Calculated properties

We ran PET-MAD-S 1.6 (machine-learned potential) on ordered Ge0.375Si0.625 (Cm) and found that its V/N is 21.1 Å³ per atom. When Li2BaGa2 intermetallic (I4/mmm) is calculated with GGA-PBEsol, the lowest ω_opt(Γ) (< 0 if imaginary) is 81.94 1/cm. When ordered W0.25Mo0.75S2 (Pmm2) ((010) in-plane biaxial strain of +1%) is calculated with HSE06@PBE, the calculated E_g^dir is 1.952 eV. When strontium manganese cobalt oxide (Sr2MnCoO6) (P4/mmm) (+1.8% shear, axes [100] and [001]) is calculated with GGA-PBE, the magnetization M is 0.54 μB per atom.